DFT results

Task: estimate the HSE06-D3(BJ)//r2SCAN+rVV10 result for the reaction Si* + WCl6(g) → [1 W in Si's place, with 2 Cl adsorbed]* + SiCl4(g) at a top Si atom (originally bonded to 4 O) on amorphous SiO2 presenting 1.4 free OH per nm² (1.45 nm² supercell) (remark: not checked against measurements; a state may be metastable; another Si also takes a fifth neighbour, which the equation doesn't show; one patch of a glass that a learned potential made; the site is in a strained three-membered ring; the surface is metastable, as it has a lower form).
Answer: conversion energy ΔE_conv -1.42 eV

Q: What does r2SCAN on HSE06 geometries give for a defect pair of a lattice vacancy and substitutional Mg in diamond (carbon) (charge -3, spin 1/2, about Ci symmetry, nucleus: C with 3 C at 1.49 to 1.51 Å and 1 Mg at 2.07 Å, with the most spin, mean of 2 alike) (remark: in a test radical the isotropic part was over 25% off the all-electron value)?
A: The isotropic ¹³C hyperfine coupling constant is 83.6 MHz and the b(¹³C) (where A∥ = a + 2b) is 24.1 MHz.

Q: What does HSE06 on r2SCAN geometries give for a Ga atom (neighbours O at 1.86, 1.88, 1.92, 2.01, 2.12 and 2.17 Å; nearest metal Ga at 2.93 Å; 3.55 Å from the defect) at interstitial H (charge +1; as a hydroxyl; nearest metals Ga at 2.4 Å, Ga at 2.5 Å, Zn at 2.5 Å, Ga at 2.6 Å and Ga at 3.4 Å) in amorphous GaZnO_x (Ga/Zn = 2/1) (remark: such values missed their lab check; a learned potential made the glass; includes a lasting rearrangement of the glass)?
A: The ⁷¹Ga quadrupolar coupling constant C_Q is 29.5 MHz and the electric-field-gradient (EFG) asymmetry η is 0.62.

Task: estimate the r2SCAN molecular dynamics result for the recoil ejection of GeH from the surface of Si0.5Ge0.5(100)-(2×1), with one H on each dimer atom (kick along the outward normal to the group GeH as a whole, which has 3 Ge-Si bonds to the surface and whose Ge lies 1.49 Å below the highest atom, 1.22 nm² cell at 0 K, one trajectory after a recoil of 9.832 eV).
Answer: force on GeH at 113.13 fs (positive back toward the surface) 0.74 eV/Å, force on GeH at 141.83 fs (positive back toward the surface) 0.80 eV/Å and force on GeH at 176.63 fs (positive back toward the surface) 0.70 eV/Å

Q: What does optB88-vdW on rev-vdW-DF2 geometries give for an ordered monolayer of the alcohol C8H18O (R-OH → RO* + H*, R = octyl, H* on a surface anion) on clean α-Al2O3(1-102) surface (coverage 2.74 molecules nm⁻², 2 per surface cell) (remark: this kind of calculation missed its lab check; such changes were mostly too negative)?
A: The vacuum level shift ΔE_vac on coating, excluding band bending is -0.53 eV.

Q: What does r2SCAN molecular dynamics give for the recoil ejection of HfF from the surface of initially bare amorphous HfO2, then modified (added HF: 0.8 per nm²) (kick along the outward normal to the group HfF as a whole, which has 5 Hf-O bonds to the surface and whose Hf lies 2.00 Å below the highest atom, 1.19 nm² cell at 0 K, one trajectory after a recoil of 27.29 eV) (remark: a learned potential made the glass)?
A: The net potential-energy increase ΔE_p after 220.3 fs is 17.24 eV, the net potential-energy increase ΔE_p after 245.8 fs is 17.12 eV and the net potential-energy increase ΔE_p after 272.8 fs is 17.49 eV.

Task: estimate the HSE06 on r2SCAN geometries result for an H atom (neighbours Ga at 1.55 Å (which has 3 O), Zn at 2.02 Å (4 O); nearest O at 2.69 and 2.70 Å) at interstitial H (charge -1; as H on metal; nearest metals Ga at 1.5 Å, Zn at 2.0 Å, Ga at 3.0 Å, Ga at 3.3 Å and Ga at 3.3 Å) in amorphous GaZnO_x (Ga/Zn = 5/1) (remark: such values missed their lab check, which had only other elements; a learned potential made the glass; usually not the lowest form at this charge; includes a lasting rearrangement of the glass).
Answer: nuclear quadrupole coupling constant C_Q of ²H 0.079 MHz and electric-field-gradient (EFG) asymmetry η 0.18

Q: What does rev-vdW-DF2 give for Ir(cyclo[CCH2CH2CHCHCH2CH2CH])(MeCp) adsorbed on Ir(100) (remark: this method missed its lab check; an adsorbate's ring lies on the surface, and has nearly left its metal)?
A: The E_form (ref. Ir(s), CH4(g), H2(g)) is 10.27 eV.